Relaxed structures from a DFT study of a free-standing 1.91 nm diameter [2-1-10] nanowire of MoP (P-6m2); 64 atoms per repeat

They can include metastable forms, forms that only their symmetry keeps from distorting, and reference structures, such as a clean host or a free molecule. Many lattices were held, and may come from another functional.

A wire (32 Mo and 32 P atoms), relaxed in PBEsol:
64
Lattice="3.2359 0 0 0 29.7 0 0 -14.85 25.7209" pbc="T F F"
Mo 1.618 6.63 4.415
Mo 1.618 9.881 4.456
P 0 4.926 5.034
P 0 8.248 4.969
P 0 11.574 5.112
Mo 0 6.639 6.847
Mo 0 9.803 6.882
Mo 0 3.485 7.005
Mo 0 12.983 7.12
P 1.618 1.822 7.735
P 1.618 5.046 7.782
P 1.618 8.206 7.794
P 1.618 11.386 7.827
P 1.618 14.666 7.864
Mo 1.618 3.461 9.609
Mo 1.618 0.361 9.712
Mo 1.618 6.614 9.654
Mo 1.618 9.765 9.668
Mo 1.618 12.936 9.673
Mo 1.618 16.01 9.924
P 0 -1.203 10.495
P 0 5.018 10.542
P 0 1.888 10.562
P 0 8.176 10.556
P 0 11.332 10.553
P 0 14.53 10.555
Mo 0 0.26 12.417
Mo 0 3.453 12.405
Mo 0 6.601 12.398
Mo 0 9.756 12.402
Mo 0 12.896 12.391
Mo 0 15.951 12.414
P 1.618 1.871 13.311
P 1.618 5.022 13.312
P 1.618 8.173 13.312
P 1.618 11.353 13.319
P 1.618 14.489 13.271
P 1.618 -1.345 13.352
Mo 1.618 16.01 14.932
Mo 1.618 9.773 15.142
Mo 1.618 12.954 15.135
Mo 1.618 0.295 15.161
Mo 1.618 3.461 15.16
Mo 1.618 6.614 15.167
P 0 11.386 16.026
P 0 1.889 16.086
P 0 5.019 16.083
P 0 8.213 16.067
P 0 14.732 16.128
P 0 -1.215 16.175
Mo 0 12.942 17.721
Mo 0 0.384 17.853
Mo 0 3.474 17.93
Mo 0 6.644 17.907
Mo 0 9.826 17.874
P 1.618 5.072 18.805
P 1.618 8.241 18.766
P 1.618 1.817 18.905
P 1.618 11.585 18.856
Mo 1.618 3.571 20.536
Mo 1.618 9.796 20.451
Mo 1.618 6.673 20.598
P 0 4.986 21.504
P 0 8.397 21.454

A wire (32 Mo and 32 P atoms), relaxed in r2SCAN:
64
Lattice="3.2359 0 0 0 29.7 0 0 -14.85 25.7209" pbc="T F F"
Mo 1.618 6.635 4.317
Mo 1.618 9.895 4.361
P 0 4.927 4.945
P 0 8.256 4.886
P 0 11.587 5.03
Mo 0 6.642 6.776
Mo 0 9.817 6.815
Mo 0 3.478 6.93
Mo 0 13.005 7.055
P 1.618 1.814 7.659
P 1.618 5.041 7.733
P 1.618 8.211 7.749
P 1.618 11.406 7.788
P 1.618 14.686 7.805
Mo 1.618 3.444 9.563
Mo 1.618 6.611 9.621
Mo 1.618 9.779 9.638
Mo 1.618 12.965 9.642
Mo 1.618 0.337 9.651
Mo 1.618 16.05 9.88
P 0 -1.232 10.435
P 0 1.859 10.531
P 0 5.003 10.523
P 0 8.177 10.539
P 0 11.353 10.542
P 0 14.581 10.538
Mo 0 0.212 12.397
Mo 0 3.422 12.396
Mo 0 6.591 12.392
Mo 0 9.765 12.397
Mo 0 12.928 12.388
Mo 0 15.992 12.404
P 1.618 1.829 13.321
P 1.618 4.997 13.319
P 1.618 8.167 13.321
P 1.618 11.373 13.327
P 1.618 14.538 13.296
P 1.618 -1.382 13.354
Mo 1.618 16.055 14.97
Mo 1.618 0.237 15.192
Mo 1.618 3.428 15.183
Mo 1.618 6.602 15.187
Mo 1.618 9.782 15.162
Mo 1.618 12.974 15.156
P 0 1.851 16.131
P 0 4.997 16.119
P 0 8.209 16.1
P 0 11.405 16.066
P 0 14.767 16.17
P 0 -1.257 16.252
Mo 0 12.964 17.771
Mo 0 0.354 17.918
Mo 0 9.83 17.915
Mo 0 3.457 17.985
Mo 0 6.638 17.957
P 1.618 8.243 18.832
P 1.618 5.063 18.878
P 1.618 11.608 18.915
P 1.618 1.8 18.979
Mo 1.618 9.808 20.519
Mo 1.618 3.562 20.618
Mo 1.618 6.675 20.678
P 0 8.424 21.548
P 0 4.966 21.603

A wire (32 Mo and 32 P atoms, net moment 3.2 μB), relaxed in r2SCAN:
64
Lattice="3.2359 0 0 0 29.7 0 0 -14.85 25.7209" pbc="T F F"
Mo 1.618 6.587 4.305
Mo 1.618 9.946 4.348
P 0 8.258 4.847
P 0 4.892 4.95
P 0 11.622 5.039
Mo 0 6.622 6.767
Mo 0 9.84 6.805
Mo 0 3.465 6.954
Mo 0 13.02 7.083
P 1.618 1.799 7.668
P 1.618 5.039 7.734
P 1.618 8.21 7.727
P 1.618 11.403 7.784
P 1.618 14.707 7.806
Mo 1.618 3.442 9.566
Mo 1.618 6.613 9.611
Mo 1.618 9.777 9.63
Mo 1.618 12.972 9.638
Mo 1.618 0.33 9.66
Mo 1.618 16.055 9.888
P 0 -1.237 10.442
P 0 1.858 10.533
P 0 5.011 10.522
P 0 8.178 10.533
P 0 11.35 10.539
P 0 14.581 10.549
Mo 0 0.214 12.399
Mo 0 3.424 12.396
Mo 0 6.591 12.391
Mo 0 9.761 12.396
Mo 0 12.919 12.394
Mo 0 15.995 12.418
P 1.618 1.832 13.322
P 1.618 4.999 13.32
P 1.618 8.165 13.32
P 1.618 11.368 13.326
P 1.618 14.536 13.292
P 1.618 -1.379 13.355
Mo 1.618 16.05 14.973
Mo 1.618 0.24 15.193
Mo 1.618 3.429 15.183
Mo 1.618 6.601 15.189
Mo 1.618 9.78 15.163
Mo 1.618 12.971 15.153
P 0 1.853 16.131
P 0 4.998 16.12
P 0 8.208 16.1
P 0 11.404 16.065
P 0 -1.255 16.249
P 0 14.763 16.169
Mo 0 12.96 17.769
Mo 0 0.354 17.917
Mo 0 9.829 17.914
Mo 0 3.458 17.986
Mo 0 6.638 17.958
P 1.618 8.243 18.833
P 1.618 5.063 18.88
P 1.618 11.609 18.915
P 1.618 1.801 18.979
Mo 1.618 9.808 20.518
Mo 1.618 3.562 20.619
Mo 1.618 6.676 20.68
P 0 8.425 21.548
P 0 4.967 21.605
